Computed values

Within vdW-DF2, chalcopyrite AuInTe2 (remark: without LO-TO splitting) is found to have a highest-frequency Γ mode without LO–TO splitting of 138 cm⁻¹.
Within LDA, MoNbPd4 (space group Pmmm) (remark: doubtful: it includes the strain energy of another functional's geometry) is found to have an E_form of -0.3 eV/atom.
Li2CuAs (space group F-43m) was studied in PBEsol, where its elastic modulus C44 equals 75.37 GPa, its Poisson's ratio (Hill) equals 0.230, its polycrystalline longitudinal sound velocity equals 5.139 km/s, its shear sound speed (polycrystalline) equals 3.042 km/s and its Debye temperature from elastic wave velocities equals 428.0 K.
Within r2SCAN+D3(BJ), WMoS3Se (space group P3m1) (+3.6% uniaxial strain along [0001], other dimensions held) is found to have a strain energy per atom of 2.949 meV atom⁻¹ and a uniaxial stress σ (positive in tension) of 1.428 GPa.
Within r²SCAN, HfTa4Mo (space group P-1) is found to have a volume of 18 Å³/atom.
Li3CeBi2 (space group P-3m1) (-1.5% biaxial strain in the (10-10) plane) was studied in PBEsol (remark: without LO-TO splitting), where its highest-frequency Γ mode without LO–TO splitting equals 378 cm⁻¹.
Y2S (space group P4/nmm) (on the lattice of Sc2S) was studied in PBEsol, where its near-Fermi-level density of states (DOS, window half-width ≈ 0.2 eV) equals 0.825 states/eV per atom, its direction-averaged Drude plasma frequency equals 3.555 eV, its ab-plane unscreened plasma frequency equals 3.825 eV, its Drude ħω_p (c-axis component) equals 2.941 eV, its directionally averaged resistivity–mean free path product equals 14.09 10⁻¹⁶ Ω m² and its ab-plane ρ × λ equals 12.95 10⁻¹⁶ Ω m².
chalcopyrite CdSiAs2 (space group I-42d) (+4.5% shear strain between [110] and [001]) was studied in PBEsol (remark: without LO-TO splitting), where its highest-frequency Γ mode without LO–TO splitting equals 384 cm⁻¹.
Within PBEsol+DMFT, MgMoRuIr (space group F-43m) is found to have a largest local d moment surviving at long times in the paramagnet of 0.292 μB, a max. d-shell μ_inst of 1.808 μB and a quasiparticle mass enhancement factor m*/m_b of 1.200.
Within PBEsol, Ta4CuNi2 (space group Cmmm) (remark: without LO-TO splitting) is found to have a highest-frequency Γ mode without LO–TO splitting of 327 cm⁻¹.
Within LDA, Mo2Fe (space group P-3m1) (at 2.5 GPa) is found to have a near-Fermi-level density of states (DOS, window half-width ≈ 0.2 eV) of 0.975 states/eV per atom, a degree of spin polarisation around E_F of 33.51 % and a maximum local spin moment of 1.801 μB.
Within PET-OMAD-S+D3(BJ) (machine-learned potential), Zr3SSe5 (space group P3m1) (at 1 GPa) is found to have a lowest Γ-point phonon frequency excluding acoustic modes (imaginary reported as negative) of 35.56 cm⁻¹.